DFT results

crystal; case; theory; result
gaseous W(C2Me2)(CO)5; name: (2-butyne)pentacarbonyltungsten; ωB97M-V//ωB97X-D3(BJ); "C 2p share of the extra electron's orbital in the fragmented anion 50 %; O 2p share of the extra electron's orbital in the fragmented anion 21 %; W 5d share of the extra electron's orbital in the fragmented anion 17 %; share of the extra electron's orbital in the fragmented anion that lies outside the free atoms' occupied shells 7 %; root-mean-square radius of the extra electron's orbital in the fragmented anion 2.3 Å"
gaseous Ru(C2H4)(CO)4; name: tetracarbonyl(ethylene)ruthenium; ωB97M-V//ωB97X-D3(BJ); "C 2p share of the extra electron's orbital in the fragmented anion 42 %; Ru 4d share of the extra electron's orbital in the fragmented anion 20 %; O 2p share of the extra electron's orbital in the fragmented anion 19 %; C 2s share of the extra electron's orbital in the fragmented anion 9 %; share of the extra electron's orbital in the fragmented anion that lies outside the free atoms' occupied shells 8 %; root-mean-square radius of the extra electron's orbital in the fragmented anion 2.1 Å"
gaseous Ru(CO)4(py); name: tetracarbonyl(pyridine)ruthenium; ωB97M-V//ωB97X-D3(BJ); "C 2p share of the extra electron's orbital in the fragmented anion 43 %; O 2p share of the extra electron's orbital in the fragmented anion 19 %; Ru 4d share of the extra electron's orbital in the fragmented anion 19 %; C 2s share of the extra electron's orbital in the fragmented anion 9 %; share of the extra electron's orbital in the fragmented anion that lies outside the free atoms' occupied shells 8 %; root-mean-square radius of the extra electron's orbital in the fragmented anion 2.1 Å"